formula, symmetry, system, theory, remark, result
B20 PtAl, -, p-type transport, HSE06 + spin-orbit coupling, -, Seebeck coefficient α for a doping density of 1e+18/cm³ at 600 K 30 uV/K; Seebeck coefficient α for a doping density of 1e+19/cm³ at 600 K 30 uV/K; Seebeck coefficient α for a doping density of 1e+20/cm³ at 600 K 32 uV/K; Seebeck coefficient α for a doping density of 1e+21/cm³ at 600 K 41 uV/K
Ag3VO4, C2/c, holes, r2SCAN + spin-orbit coupling, "The undoped crystal's own electrons and holes change the coefficient by 10 μV/K or more up to 10¹⁸ per cm³ at 900 K, and the second set's often at heavier doping and lower temperature too. Those values hang on the gap, and on giving electrons and holes the same relaxation time. r2SCAN usually makes a gap too narrow. HSE06 gives these bands a gap of 2.03 eV", Seebeck coefficient α for a doping density of 1e+18/cm³ at 600 K 706 uV/K; Seebeck coefficient α for a doping density of 1e+19/cm³ at 600 K 508 uV/K; Seebeck coefficient α for a doping density of 1e+20/cm³ at 600 K 312 uV/K; Seebeck coefficient α for a doping density of 1e+21/cm³ at 600 K 128 uV/K
CaZnAs, C2/m, holes, r2SCAN + spin-orbit coupling, "The undoped crystal's own electrons and holes change the coefficient by 10 μV/K or more up to 10¹⁸ per cm³ at 600 K and up to 10¹⁹ at 900 K, and the second set's often at heavier doping and lower temperature too. Those values hang on the gap, and on giving electrons and holes the same relaxation time. r2SCAN usually makes a gap too narrow. HSE06 gives these bands a gap of 0.77 eV", Seebeck coefficient α for a doping density of 1e+18/cm³ at 600 K 539 uV/K; Seebeck coefficient α for a doping density of 1e+19/cm³ at 600 K 374 uV/K; Seebeck coefficient α for a doping density of 1e+20/cm³ at 600 K 189 uV/K; Seebeck coefficient α for a doping density of 1e+21/cm³ at 600 K 62 uV/K
Ag2HgSiSe2S2, C2, holes, r2SCAN + spin-orbit coupling, "The undoped crystal's own electrons and holes change the coefficient by 10 μV/K or more up to 10¹⁸ per cm³ at 600 K and up to 10¹⁹ at 900 K, and the second set's often at heavier doping and lower temperature too. Those values, of which some even have their sign reversed, hang on the gap, and on giving electrons and holes the same relaxation time. r2SCAN usually makes a gap too narrow. HSE06 gives these bands a gap of 1.25 eV", Seebeck coefficient α for a doping density of 1e+18/cm³ at 600 K 616 uV/K; Seebeck coefficient α for a doping density of 1e+19/cm³ at 600 K 461 uV/K; Seebeck coefficient α for a doping density of 1e+20/cm³ at 600 K 268 uV/K; Seebeck coefficient α for a doping density of 1e+21/cm³ at 600 K 114 uV/K
Ag2GeSe2S, "Cmc21, #36", p-type transport, HSE06 + spin-orbit coupling, -, Seebeck coefficient α for a doping density of 1e+18/cm³ at 600 K 607 uV/K; Seebeck coefficient α for a doping density of 1e+19/cm³ at 600 K 410 uV/K; Seebeck coefficient α for a doping density of 1e+20/cm³ at 600 K 220 uV/K; Seebeck coefficient α for a doping density of 1e+21/cm³ at 600 K 99 uV/K
Y2Ti2O5Se2, "I4/mmm, #139", p-type transport, r2SCAN + spin-orbit coupling, "The undoped crystal's own electrons and holes change the coefficient by 10 μV/K or more up to 10¹⁹ per cm³ at 600 K and up to 10²⁰ at 900 K, and the second set's often at heavier doping and lower temperature too. Those values, of which some even have their sign reversed, hang on the gap, and on giving electrons and holes the same relaxation time. r2SCAN usually makes a gap too narrow. HSE06 gives these bands a gap of 1.13 eV", Seebeck coefficient α for a doping density of 1e+18/cm³ at 600 K 57 uV/K; Seebeck coefficient α for a doping density of 1e+19/cm³ at 600 K 312 uV/K; Seebeck coefficient α for a doping density of 1e+20/cm³ at 600 K 181 uV/K; Seebeck coefficient α for a doping density of 1e+21/cm³ at 600 K 109 uV/K
KLaFe(CN)6, "P-31c, #163", p-type transport, r2SCAN + spin-orbit coupling, "The holes are so heavy that they may hop rather than move in bands, which the calculation assumes", Seebeck coefficient α for a doping density of 1e+18/cm³ at 600 K 761 uV/K; Seebeck coefficient α for a doping density of 1e+19/cm³ at 600 K 563 uV/K; Seebeck coefficient α for a doping density of 1e+20/cm³ at 600 K 364 uV/K; Seebeck coefficient α for a doping density of 1e+21/cm³ at 600 K 165 uV/K
KHSeO3, "P-1, #2", p-type transport, r2SCAN + spin-orbit coupling, -, Seebeck coefficient α for a doping density of 1e+18/cm³ at 600 K 771 uV/K; Seebeck coefficient α for a doping density of 1e+19/cm³ at 600 K 572 uV/K; Seebeck coefficient α for a doping density of 1e+20/cm³ at 600 K 374 uV/K; Seebeck coefficient α for a doping density of 1e+21/cm³ at 600 K 174 uV/K
TaB, "Cmcm, #63", free carriers (electrons), HSE06 + spin-orbit coupling, -, Seebeck coefficient α for a doping density of 1e+18/cm³ at 600 K -24 uV/K; Seebeck coefficient α for a doping density of 1e+19/cm³ at 600 K -24 uV/K; Seebeck coefficient α for a doping density of 1e+20/cm³ at 600 K -24 uV/K; Seebeck coefficient α for a doping density of 1e+21/cm³ at 600 K -23 uV/K
K5La4Si4O16F, "I-4, #82", p-type transport, r2SCAN + spin-orbit coupling, "The holes are so heavy that they may hop rather than move in bands, which the calculation assumes", Seebeck coefficient α for a doping density of 1e+18/cm³ at 600 K 849 uV/K; Seebeck coefficient α for a doping density of 1e+19/cm³ at 600 K 650 uV/K; Seebeck coefficient α for a doping density of 1e+20/cm³ at 600 K 452 uV/K; Seebeck coefficient α for a doping density of 1e+21/cm³ at 600 K 255 uV/K
YRh3Si2, "P6/mmm, #191", p-type transport, HSE06 + spin-orbit coupling, -, Seebeck coefficient α for a doping density of 1e+18/cm³ at 600 K -4 uV/K; Seebeck coefficient α for a doping density of 1e+19/cm³ at 600 K -4 uV/K; Seebeck coefficient α for a doping density of 1e+20/cm³ at 600 K -4 uV/K; Seebeck coefficient α for a doping density of 1e+21/cm³ at 600 K -1 uV/K
Sr2P4O12·6H2O, P-1, electrons, r2SCAN + spin-orbit coupling, -, Seebeck coefficient α for a doping density of 1e+18/cm³ at 600 K -498 uV/K; Seebeck coefficient α for a doping density of 1e+19/cm³ at 600 K -302 uV/K; Seebeck coefficient α for a doping density of 1e+20/cm³ at 600 K -127 uV/K
TiPtSi, "Pnma, #62", free carriers (electrons), HSE06 + spin-orbit coupling, -, Seebeck coefficient α for a doping density of 1e+18/cm³ at 600 K 11 uV/K; Seebeck coefficient α for a doping density of 1e+19/cm³ at 600 K 10 uV/K; Seebeck coefficient α for a doping density of 1e+20/cm³ at 600 K -5 uV/K; Seebeck coefficient α for a doping density of 1e+21/cm³ at 600 K -41 uV/K
La2HfO5, "Pnma, #62", free carriers (electrons), HSE06 + spin-orbit coupling, -, Seebeck coefficient α for a doping density of 1e+18/cm³ at 600 K -506 uV/K; Seebeck coefficient α for a doping density of 1e+19/cm³ at 600 K -310 uV/K; Seebeck coefficient α for a doping density of 1e+20/cm³ at 600 K -141 uV/K; Seebeck coefficient α for a doping density of 1e+21/cm³ at 600 K -70 uV/K
CaHPO4, "P1, #1", p-type transport, r2SCAN + spin-orbit coupling, "The holes are so heavy that they may hop rather than move in bands, which the calculation assumes", Seebeck coefficient α for a doping density of 1e+18/cm³ at 600 K 785 uV/K; Seebeck coefficient α for a doping density of 1e+19/cm³ at 600 K 587 uV/K; Seebeck coefficient α for a doping density of 1e+20/cm³ at 600 K 388 uV/K; Seebeck coefficient α for a doping density of 1e+21/cm³ at 600 K 186 uV/K
Ag2HgGeTe3Se, "Cm, #8", free carriers (electrons), HSE06 + spin-orbit coupling, -, Seebeck coefficient α for a doping density of 1e+18/cm³ at 600 K -340 uV/K; Seebeck coefficient α for a doping density of 1e+19/cm³ at 600 K -199 uV/K; Seebeck coefficient α for a doping density of 1e+20/cm³ at 600 K -106 uV/K
monoclinic AlNbO4, -, free carriers (electrons), r2SCAN + spin-orbit coupling, -, Seebeck coefficient α for a doping density of 1e+18/cm³ at 600 K -705 uV/K; Seebeck coefficient α for a doping density of 1e+19/cm³ at 600 K -507 uV/K; Seebeck coefficient α for a doping density of 1e+20/cm³ at 600 K -310 uV/K; Seebeck coefficient α for a doping density of 1e+21/cm³ at 600 K -131 uV/K
BaMgSe2, "Cmcm, #63", p-type transport, r2SCAN + spin-orbit coupling, -, Seebeck coefficient α for a doping density of 1e+18/cm³ at 600 K 626 uV/K; Seebeck coefficient α for a doping density of 1e+19/cm³ at 600 K 429 uV/K; Seebeck coefficient α for a doping density of 1e+20/cm³ at 600 K 240 uV/K; Seebeck coefficient α for a doping density of 1e+21/cm³ at 600 K 95 uV/K
Sc3IrC4, Immm, electrons, r2SCAN + spin-orbit coupling, "The undoped crystal's own electrons and holes change the coefficient by 10 μV/K or more up to 10²¹ per cm³ at 300 K, up to 10²¹ at 600 K and up to 10²¹ at 900 K, and the second set's often at heavier doping and lower temperature too. Those values, of which some even have their sign reversed, hang on the overlap, and on giving electrons and holes the same relaxation time. r2SCAN can close a real gap", Seebeck coefficient α for a doping density of 1e+18/cm³ at 600 K 15 uV/K; Seebeck coefficient α for a doping density of 1e+19/cm³ at 600 K 15 uV/K; Seebeck coefficient α for a doping density of 1e+20/cm³ at 600 K 15 uV/K; Seebeck coefficient α for a doping density of 1e+21/cm³ at 600 K 17 uV/K
Sc2(CN2)3, "C2/m, #12", free carriers (electrons), HSE06 + spin-orbit coupling, -, Seebeck coefficient α for a doping density of 1e+18/cm³ at 600 K -654 uV/K; Seebeck coefficient α for a doping density of 1e+19/cm³ at 600 K -455 uV/K; Seebeck coefficient α for a doping density of 1e+20/cm³ at 600 K -257 uV/K; Seebeck coefficient α for a doping density of 1e+21/cm³ at 600 K -73 uV/K
InOBr, "Pmmn, #59", free carriers (electrons), HSE06 + spin-orbit coupling, -, Seebeck coefficient α for a doping density of 1e+18/cm³ at 600 K -422 uV/K; Seebeck coefficient α for a doping density of 1e+19/cm³ at 600 K -230 uV/K; Seebeck coefficient α for a doping density of 1e+20/cm³ at 600 K -80 uV/K
BaCaAl4O8, P-31m, electrons, r2SCAN + spin-orbit coupling, -, Seebeck coefficient α for a doping density of 1e+18/cm³ at 600 K -468 uV/K; Seebeck coefficient α for a doping density of 1e+19/cm³ at 600 K -273 uV/K; Seebeck coefficient α for a doping density of 1e+20/cm³ at 600 K -106 uV/K
Ba2ZrGeO6, "Fm-3m, #225", free carriers (electrons), HSE06 + spin-orbit coupling, -, Seebeck coefficient α for a doping density of 1e+18/cm³ at 600 K -668 uV/K; Seebeck coefficient α for a doping density of 1e+19/cm³ at 600 K -471 uV/K; Seebeck coefficient α for a doping density of 1e+20/cm³ at 600 K -282 uV/K; Seebeck coefficient α for a doping density of 1e+21/cm³ at 600 K -128 uV/K
Ba2Ti3O8, "C2/m, #12", p-type transport, HSE06 + spin-orbit coupling, -, Seebeck coefficient α for a doping density of 1e+18/cm³ at 600 K 776 uV/K; Seebeck coefficient α for a doping density of 1e+19/cm³ at 600 K 577 uV/K; Seebeck coefficient α for a doping density of 1e+20/cm³ at 600 K 380 uV/K; Seebeck coefficient α for a doping density of 1e+21/cm³ at 600 K 193 uV/K